Calculated properties

Mg9LaY2 (R-3m), K_La, 1 out of 4 by hybrid DFT (HSE06) => density of states within about 0.4 eV of the Fermi level 0.678 states/eV per atom
HfTa5W6 (Immm), (001) surface, 20.5 Å film by HISS => calculated band gap 0.00 eV